## gas-phase dissociation MgMe(OH) → Mg(OH) + CH3
ωB97M-V//ωB97X-D3(BJ) results
remark: not checked against measurements
D_0: 2.85 eV

## S atom loss from gaseous MoS3 to form MoS2
PBE0-D3(BJ)//ωB97X-D3(BJ) results
remark: not checked against measurements
D_0: 4.14 eV

## the gas-phase dissociation MoOClI → MoOCl + I
CCSD(T)//ωB97X-D3(BJ) results
remark: not checked against measurements; some of this molecule's thresholds have a large triples correction
D_0: 3.03 eV

## gas-phase dissociation ZnMe2(NCMe) → ZnMe2 + MeCN, NCMe: acetonitrile
B2GP-PLYP-D3(BJ)//ωB97X-D3(BJ) results
remark: not checked against measurements
D_0: 0.17 eV

## the gas-phase dissociation InMe(NEtMe) → InMe + NEtMe
PBE0-D3(BJ)//ωB97X-D3(BJ) results
remark: not checked against measurements
D_0: 1.02 eV

## gas-phase dissociation SnH3(tBu) → SnH2(tBu) + H
ωB97M-V//ωB97X-D3(BJ) results
remark: not checked against measurements
D_0: 3.20 eV

## gas-phase dissociation Si(allyl)(OMe)3 → Si(OMe)3 + allyl
B2GP-PLYP-D3(BJ)//ωB97X-D3(BJ) results
remark: not checked against measurements
D_0: 3.41 eV

## Cl atom loss from gaseous RuHCl to form RuH
CCSD(T)//ωB97X-D3(BJ) results
remark: not checked against measurements; a ground state's spin is unsure
D_0: 3.54 eV

## reaction ZrCl4(NH3)(g) → ZrCl4(g) + NH3(g)
B2GP-PLYP-D3(BJ)//ωB97X-D3(BJ) results
remark: not checked against measurements
D_0: 0.96 eV

## Cl atom loss from gaseous CH2(SiCl3)2 to form SiCl3CH2SiCl2, parent molecule: bis(trichlorosilyl)methane
B2GP-PLYP-D3(BJ)//ωB97X-D3(BJ) results
remark: not checked against measurements
D_0: 4.70 eV

## the gas-phase dissociation PCl2(OSiMe3) → PCl2 + OSiMe3
r2SCAN-D4//ωB97X-D3(BJ) results
remark: not checked against measurements
D_0: 4.15 eV

## gas-phase dissociation SiF3(dmae) → SiF2(dmae) + F, dmae: 2-dimethylaminoethoxo
B2GP-PLYP-D3(BJ)//ωB97X-D3(BJ) results
remark: not checked against measurements
D_0: 6.80 eV

## gas-phase dissociation SnMe3(OCH2CF3) → SnMe3 + OCH2CF3
PBE0-D3(BJ)//ωB97X-D3(BJ) results
remark: not checked against measurements
D_0: 3.56 eV

## gas-phase dissociation CuCp(CO) → Cu(CO) + Cp
ωB97M-V//ωB97X-D3(BJ) results
remark: not checked against measurements
D_0: 3.81 eV

## gas-phase dissociation AuMe3 → AuMe2 + CH3
B2GP-PLYP-D3(BJ)//ωB97X-D3(BJ) results
remark: not checked against measurements
D_0: 1.70 eV

## gas-phase dissociation SiF(NMe2) → SiF + NMe2
r2SCAN-D4//ωB97X-D3(BJ) results
remark: not checked against measurements
D_0: 3.97 eV